Calculated properties

Formula & Symmetry & Case & Theory & Remark & Result \\
\hline
monoclinic hafnium oxide & #14 & defect pair of a substitutional Lu impurity at the Hf site and Li at an interstitial site, charge +1, spin 1/2, about C1 symmetry, nucleus: O with 3 Hf at 2.05 to 2.15 Å, 2.7 Å from the atom with the most spin & DD-PBE0 on HSE06 geometries & - & isotropic ¹⁷O hyperfine coupling a -6.89 MHz; axial ¹⁷O hyperfine coupling b (A∥ = a + 2b) -8.65 MHz; quadrupole coupling eQVzz/h of ¹⁷O 0.78 MHz; net spin on the atom (in its Voronoi cell) 0.049 electrons \\
alpha-alumina & - & defect pair of a substitutional Cl impurity at the O site and a substitutional Zr impurity at the Al site, charge +1, spin 1/2, about C1 symmetry, nucleus: O with 3 Al at 1.80 to 1.96 Å and 1 Zr at 2.02 Å, 2.02 Å from the atom with the most spin & DD-PBE0 on HSE06 geometries & - & isotropic ¹⁷O hyperfine coupling a -0.09 MHz; axial ¹⁷O hyperfine coupling b (A∥ = a + 2b) -6.12 MHz; quadrupole coupling eQVzz/h of ¹⁷O 2.28 MHz; net spin on the atom (in its Voronoi cell) 0.060 electrons \\
monoclinic ZrO2 & P21/c & S on O's site, charge +1, spin 1/2, on the O site with 3 Zr at a mean 2.09 Å, about C1 symmetry, nucleus: O with 4 Zr at 2.14 to 2.33 Å, 2.95 Å from the atom with the most spin & r²SCAN on HSE06 geometries & this charge is never the stable one; in a test radical the isotropic part was over 25% off the all-electron value & isotropic ¹⁷O hyperfine coupling a -6.91 MHz; axial ¹⁷O hyperfine coupling b (A∥ = a + 2b) -2.48 MHz \\